Calculated properties

Crystal  Symmetry  System  Method  Result
tetragonal Al4 Ba2 Ga3 Ge1  P-4m2  under biaxial strain of +4.5% in the (001) plane  HSE03  density of states N(E) averaged over approximately E_F ± 0.2 eV 0.280 states/eV per atom; half-trace of the in-plane stress tensor (compression negative) 3.906 GPa
monoclinic Nb1 O5 Ta1  Pm  under biaxial strain of +2.4% in the (001) plane  DFT (r2SCAN)  maximum distance from Ta to its first-shell neighbors 2.140 Å; lattice strain Δd/d_0 of the (001) planes -1.453 %
tetragonal Hf1 Se6 Sn1 Sr2  P4mm  -  DFT (r2SCAN)  V/N 29.3 Å^3/atom
orthorhombic Sb4 Se1 Te5  Imm2  at 3 gigapascals  DFT (LDA)  density of states N(E) averaged over approximately E_F ± 0.2 eV 0.622 states/eV per atom